Calculated properties

formula & symmetry & system & functional & remark & result \\
\hline
O$_{12}$WY$_6$ & R-3, no. 148 & valence-band holes & r2SCAN + SOC & - & Seebeck coefficient at room temperature and a carrier concentration of 1e+18 cm⁻³ 768 μV/K; Seebeck coefficient at room temperature and a carrier concentration of 1e+19 cm⁻³ 570 μV/K; Seebeck coefficient at room temperature and a carrier concentration of 1e+20 cm⁻³ 372 μV/K; Seebeck coefficient at room temperature and a carrier concentration of 1e+21 cm⁻³ 178 μV/K \\
B$_2$NiTa & Pnma, no. 62 & n-type conduction & HSE06 + SOC & - & Seebeck coefficient at room temperature and a carrier concentration of 1e+18 cm⁻³ 3 μV/K; Seebeck coefficient at room temperature and a carrier concentration of 1e+19 cm⁻³ 3 μV/K; Seebeck coefficient at room temperature and a carrier concentration of 1e+20 cm⁻³ 3 μV/K; Seebeck coefficient at room temperature and a carrier concentration of 1e+21 cm⁻³ 3 μV/K \\
Mg$_5$N$_4$Zn & Pmmn, no. 59 & n-type conduction & r2SCAN + SOC & - & Seebeck coefficient at room temperature and a carrier concentration of 1e+18 cm⁻³ -280 μV/K; Seebeck coefficient at room temperature and a carrier concentration of 1e+19 cm⁻³ -112 μV/K; Seebeck coefficient at room temperature and a carrier concentration of 1e+20 cm⁻³ -30 μV/K \\
Ca$_2$O$_{10}$Si$_2$TiZr & P-1, no. 2 & valence-band holes & r2SCAN + SOC & - & Seebeck coefficient at room temperature and a carrier concentration of 1e+18 cm⁻³ 696 μV/K; Seebeck coefficient at room temperature and a carrier concentration of 1e+19 cm⁻³ 498 μV/K; Seebeck coefficient at room temperature and a carrier concentration of 1e+20 cm⁻³ 303 μV/K; Seebeck coefficient at room temperature and a carrier concentration of 1e+21 cm⁻³ 138 μV/K \\
O$_6$RhSr$_3$Y & R-3c, no. 167 & n-type conduction & HSE06 + SOC & - & Seebeck coefficient at room temperature and a carrier concentration of 1e+18 cm⁻³ -750 μV/K; Seebeck coefficient at room temperature and a carrier concentration of 1e+19 cm⁻³ -552 μV/K; Seebeck coefficient at room temperature and a carrier concentration of 1e+20 cm⁻³ -354 μV/K; Seebeck coefficient at room temperature and a carrier concentration of 1e+21 cm⁻³ -163 μV/K \\
Ca2Mg2GeSi & P4mm & electrons & r2SCAN + SOC & The undoped crystal's own electrons and holes change the coefficient by 10 μV/K or more up to 10¹⁸ per cm³ at 300 K, up to 10¹⁹ at 600 K and up to 10²⁰ at 900 K, and the second set's often at heavier doping and lower temperature too. Those values, of which some even have their sign reversed, hang on the gap, and on giving electrons and holes the same relaxation time. r2SCAN usually makes a gap too narrow. HSE06 gives these bands a gap of 0.45 eV & Seebeck coefficient at room temperature and a carrier concentration of 1e+18 cm⁻³ -458 μV/K; Seebeck coefficient at room temperature and a carrier concentration of 1e+19 cm⁻³ -302 μV/K; Seebeck coefficient at room temperature and a carrier concentration of 1e+20 cm⁻³ -147 μV/K; Seebeck coefficient at room temperature and a carrier concentration of 1e+21 cm⁻³ -49 μV/K \\
Ba$_2$INaO$_6$ & Fm-3m, no. 225 & n-type conduction & r2SCAN + SOC & - & Seebeck coefficient at room temperature and a carrier concentration of 1e+18 cm⁻³ -409 μV/K; Seebeck coefficient at room temperature and a carrier concentration of 1e+19 cm⁻³ -218 μV/K; Seebeck coefficient at room temperature and a carrier concentration of 1e+20 cm⁻³ -72 μV/K \\
copper(I) oxide (Cu$_2$O) & Imma, no. 74 & valence-band holes & r2SCAN + SOC & The undoped crystal's own electrons and holes change the coefficient by 10 μV/K or more up to 10²⁰ per cm³ at 300 K, up to 10²¹ at 600 K and up to 10²¹ at 900 K, and the second set's often at heavier doping and lower temperature too. Those values, of which some even have their sign reversed, hang on the overlap, and on giving electrons and holes the same relaxation time. r2SCAN can close a real gap. HSE06 gives these bands a gap of 0.80 eV & Seebeck coefficient at room temperature and a carrier concentration of 1e+18 cm⁻³ -58 μV/K; Seebeck coefficient at room temperature and a carrier concentration of 1e+19 cm⁻³ -40 μV/K; Seebeck coefficient at room temperature and a carrier concentration of 1e+20 cm⁻³ 139 μV/K; Seebeck coefficient at room temperature and a carrier concentration of 1e+21 cm⁻³ 125 μV/K \\
Rb2PtAs2 & Cmcm & holes & HSE06 + SOC & - & Seebeck coefficient at room temperature and a carrier concentration of 1e+18 cm⁻³ 651 μV/K; Seebeck coefficient at room temperature and a carrier concentration of 1e+19 cm⁻³ 453 μV/K; Seebeck coefficient at room temperature and a carrier concentration of 1e+20 cm⁻³ 253 μV/K; Seebeck coefficient at room temperature and a carrier concentration of 1e+21 cm⁻³ 40 μV/K \\
As$_4$Ga$_4$HgS & R3m, no. 160 & n-type conduction & r2SCAN + SOC & The undoped crystal's own electrons and holes change the coefficient by 10 μV/K or more up to 10¹⁸ per cm³ at 900 K, and the second set's often at heavier doping and lower temperature too. Those values hang on the gap, and on giving electrons and holes the same relaxation time. r2SCAN usually makes a gap too narrow. HSE06 gives these bands a gap of 1.01 eV & Seebeck coefficient at room temperature and a carrier concentration of 1e+18 cm⁻³ -140 μV/K; Seebeck coefficient at room temperature and a carrier concentration of 1e+19 cm⁻³ -44 μV/K \\
RbNaMgP2O7 & Cmc21 & holes & r2SCAN + SOC & - & Seebeck coefficient at room temperature and a carrier concentration of 1e+18 cm⁻³ 747 μV/K; Seebeck coefficient at room temperature and a carrier concentration of 1e+19 cm⁻³ 548 μV/K; Seebeck coefficient at room temperature and a carrier concentration of 1e+20 cm⁻³ 349 μV/K; Seebeck coefficient at room temperature and a carrier concentration of 1e+21 cm⁻³ 143 μV/K \\
MgCd7O8 & P3m1 & electrons & r2SCAN + SOC & The undoped crystal's own electrons and holes change the coefficient by 10 μV/K or more up to 10¹⁸ per cm³ at 600 K and up to 10¹⁹ at 900 K, and the second set's often at heavier doping and lower temperature too. Those values hang on the gap, and on giving electrons and holes the same relaxation time. r2SCAN usually makes a gap too narrow. HSE06 gives these bands a gap of 1.45 eV & Seebeck coefficient at room temperature and a carrier concentration of 1e+18 cm⁻³ -238 μV/K; Seebeck coefficient at room temperature and a carrier concentration of 1e+19 cm⁻³ -88 μV/K; Seebeck coefficient at room temperature and a carrier concentration of 1e+20 cm⁻³ -28 μV/K \\
BiLuO$_4$ & P2/c, no. 13 & n-type conduction & HSE06 + SOC & - & Seebeck coefficient at room temperature and a carrier concentration of 1e+18 cm⁻³ -362 μV/K; Seebeck coefficient at room temperature and a carrier concentration of 1e+19 cm⁻³ -176 μV/K; Seebeck coefficient at room temperature and a carrier concentration of 1e+20 cm⁻³ -52 μV/K \\
BiGaO$_4$Sr & Cmcm, no. 63 & n-type conduction & HSE06 + SOC & - & Seebeck coefficient at room temperature and a carrier concentration of 1e+18 cm⁻³ -443 μV/K; Seebeck coefficient at room temperature and a carrier concentration of 1e+19 cm⁻³ -250 μV/K; Seebeck coefficient at room temperature and a carrier concentration of 1e+20 cm⁻³ -91 μV/K; Seebeck coefficient at room temperature and a carrier concentration of 1e+21 cm⁻³ -27 μV/K \\
anorpiment (arsenic(III) sulfide) & - & valence-band holes & r2SCAN + SOC & - & Seebeck coefficient at room temperature and a carrier concentration of 1e+18 cm⁻³ 548 μV/K; Seebeck coefficient at room temperature and a carrier concentration of 1e+19 cm⁻³ 350 μV/K; Seebeck coefficient at room temperature and a carrier concentration of 1e+20 cm⁻³ 163 μV/K; Seebeck coefficient at room temperature and a carrier concentration of 1e+21 cm⁻³ 37 μV/K \\
SnO(SO4) & C2/c & holes & r2SCAN + SOC & The holes are so heavy that they may hop rather than move in bands, which the calculation assumes & Seebeck coefficient at room temperature and a carrier concentration of 1e+18 cm⁻³ 789 μV/K; Seebeck coefficient at room temperature and a carrier concentration of 1e+19 cm⁻³ 590 μV/K; Seebeck coefficient at room temperature and a carrier concentration of 1e+20 cm⁻³ 392 μV/K; Seebeck coefficient at room temperature and a carrier concentration of 1e+21 cm⁻³ 191 μV/K \\
GePdTi & Pnma, no. 62 & n-type conduction & r2SCAN + SOC & The undoped crystal's own electrons and holes change the coefficient by 10 μV/K or more up to 10²⁰ per cm³ at 300 K, up to 10²¹ at 600 K and up to 10²¹ at 900 K, and the second set's often at heavier doping and lower temperature too. Those values, of which some even have their sign reversed, hang on the overlap, and on giving electrons and holes the same relaxation time. HSE06 gives these bands no gap & Seebeck coefficient at room temperature and a carrier concentration of 1e+18 cm⁻³ 20 μV/K; Seebeck coefficient at room temperature and a carrier concentration of 1e+19 cm⁻³ 17 μV/K; Seebeck coefficient at room temperature and a carrier concentration of 1e+20 cm⁻³ -12 μV/K; Seebeck coefficient at room temperature and a carrier concentration of 1e+21 cm⁻³ -40 μV/K \\
Li2GeF6 & P42/mnm & electrons & r2SCAN + SOC & - & Seebeck coefficient at room temperature and a carrier concentration of 1e+18 cm⁻³ -471 μV/K; Seebeck coefficient at room temperature and a carrier concentration of 1e+19 cm⁻³ -276 μV/K; Seebeck coefficient at room temperature and a carrier concentration of 1e+20 cm⁻³ -107 μV/K; Seebeck coefficient at room temperature and a carrier concentration of 1e+21 cm⁻³ -26 μV/K \\
niobium dioxide (NbO$_2$) & P2$_1$/c, no. 14 & valence-band holes & r2SCAN + SOC & The undoped crystal's own electrons and holes change the coefficient by 10 μV/K or more up to 10¹⁸ per cm³ at 300 K, up to 10²⁰ at 600 K and up to 10²¹ at 900 K, and the second set's often at heavier doping and lower temperature too. Those values, of which some even have their sign reversed, hang on the gap, and on giving electrons and holes the same relaxation time. r2SCAN usually makes a gap too narrow. HSE06 gives these bands a gap of 0.99 eV & Seebeck coefficient at room temperature and a carrier concentration of 1e+18 cm⁻³ 454 μV/K; Seebeck coefficient at room temperature and a carrier concentration of 1e+19 cm⁻³ 516 μV/K; Seebeck coefficient at room temperature and a carrier concentration of 1e+20 cm⁻³ 326 μV/K; Seebeck coefficient at room temperature and a carrier concentration of 1e+21 cm⁻³ 153 μV/K \\
cubic ZnIn2S4 & Fd-3m & holes & r2SCAN + SOC & - & Seebeck coefficient at room temperature and a carrier concentration of 1e+18 cm⁻³ 751 μV/K; Seebeck coefficient at room temperature and a carrier concentration of 1e+19 cm⁻³ 553 μV/K; Seebeck coefficient at room temperature and a carrier concentration of 1e+20 cm⁻³ 355 μV/K; Seebeck coefficient at room temperature and a carrier concentration of 1e+21 cm⁻³ 161 μV/K \\
Cd$_3$Te$_4$Zn & P-43m, no. 215 & valence-band holes & HSE06 + SOC & - & Seebeck coefficient at room temperature and a carrier concentration of 1e+18 cm⁻³ 469 μV/K; Seebeck coefficient at room temperature and a carrier concentration of 1e+19 cm⁻³ 274 μV/K; Seebeck coefficient at room temperature and a carrier concentration of 1e+20 cm⁻³ 108 μV/K; Seebeck coefficient at room temperature and a carrier concentration of 1e+21 cm⁻³ 30 μV/K \\
Ag$_4$P$_{10}$Sn & R3m, no. 160 & n-type conduction & HSE06 + SOC & - & Seebeck coefficient at room temperature and a carrier concentration of 1e+18 cm⁻³ -52 μV/K; Seebeck coefficient at room temperature and a carrier concentration of 1e+19 cm⁻³ -97 μV/K; Seebeck coefficient at room temperature and a carrier concentration of 1e+20 cm⁻³ -28 μV/K \\
copper tungsten selenide (Cu$_2$WSe$_4$) & P-42m, no. 111 & valence-band holes & HSE06 + SOC & - & Seebeck coefficient at room temperature and a carrier concentration of 1e+18 cm⁻³ 563 μV/K; Seebeck coefficient at room temperature and a carrier concentration of 1e+19 cm⁻³ 367 μV/K; Seebeck coefficient at room temperature and a carrier concentration of 1e+20 cm⁻³ 189 μV/K; Seebeck coefficient at room temperature and a carrier concentration of 1e+21 cm⁻³ 72 μV/K \\
AgGaS$_4$Zn$_2$ & I-42m, no. 121 & valence-band holes & r2SCAN + SOC & - & Seebeck coefficient at room temperature and a carrier concentration of 1e+18 cm⁻³ 626 μV/K; Seebeck coefficient at room temperature and a carrier concentration of 1e+19 cm⁻³ 429 μV/K; Seebeck coefficient at room temperature and a carrier concentration of 1e+20 cm⁻³ 245 μV/K; Seebeck coefficient at room temperature and a carrier concentration of 1e+21 cm⁻³ 100 μV/K \\